DFT results

Te on O's site in wurtzite ZnO (P63mc) (charge 0) was studied in r2SCAN, where its average Bader charge of 4 Zn atoms 2.5 Å from the defect center equals 1.11 e, its Q_Zn (Bader, single atom at r = 3.2 Å from the defect centre) equals 1.29 e, its average Bader charge of 3 O atoms 3.3 Å from the defect center equals -1.27 e, its average Bader charge of 7 O atoms 3.4 Å from the defect center equals -1.27 e and its Q_O (Bader, single atom at r = 5.1 Å from the defect centre) equals -1.29 e.
A surface Zn atom (bonded to 4 O; 2.6 Å below the adsorbate-free surface's top heavy atom; one of 2 alike) beside reacted SiMe3Cl (split into C3H9Si (on O) and Cl (on In)) on non-crystalline InGaZnO$_{4}$ carrying 6.9 OH per nm² of surface (adsorbed at a surface density of 0.86 × 10¹⁴ per cm²) was studied in r2SCAN on r2SCAN+rVV10 geometries (remark: one small patch, and a learned potential made the glass; the surface is metastable, as it has a lower form; other products may be lower), where its Zn Bader charge (ground state) equals 1.29 e and its atoms-in-molecules (AIM) charge on Zn with the core vacancy present and its charge counted equals 1.89 e.